HISS gives a Si vacancy near the interface of SiO2 on Si(001) (model 3) (2.1 Å into the Si from interface 1, at a site bonded to 4 Si) (remark: one site in one model; one charge is only metastable; the defect moves or rebonds away from this site; includes a wider rearrangement of the stack; its rebonding leaves an atom further out short of a bond; the same calculation in HSE06 missed its lab check) an energy of the +2/+1 charge transition level above the valence-band maximum of silicon of -0.02 eV and an energy of the -1/-2 charge transition level above the valence-band maximum of silicon of 1.96 eV.

HISS gives a Si vacancy near the interface of HfSiO4 on Si(001) (8.6 Å into the Si from interface 1, the upper (001) face of Si against HfSiO4, at a site bonded to 4 Si) (remark: one site in one model; the same calculation in HSE06 missed its lab check) an energy of the +1/0 charge transition level above the valence-band maximum of silicon of 0.49 eV.

TASK predicts that an O vacancy with added H near the Si4O5N2/Si(001) interface (4.7 Å into the a-Si4O5N2 from interface 1) (remark: one site in one model; one charge is only metastable; the passivant doesn't stay bonded at the defect; the defect moves or rebonds away from this site; its rebonding leaves an atom further out short of a bond; its depth differs with its charge; the same calculation in HSE06 missed its lab check) has an energy of the +3/+2 charge transition level above the valence-band maximum of silicon of -1.17 eV, an energy of the +3/+1 charge transition level above the valence-band maximum of silicon of -1.52 eV and an energy of the +2/+1 charge transition level above the valence-band maximum of silicon of -1.87 eV.

HISS predicts that interstitial H near the interface of Si3N4 on Si(111) (3.1 Å into the amorphous Si3N4 from interface 2, bonded to 2 Si at charge +1, bonded to 1 Si at charge -1) (remark: one site in one model; one charge is only metastable; includes a wider rearrangement of the stack; the H stays a proton, with its electrons on the stack's own atoms; not converged with the cell's size; the same calculation in HSE06 missed its lab check) has an energy of the +1/0 charge transition level above the valence-band maximum of silicon of 2.15 eV.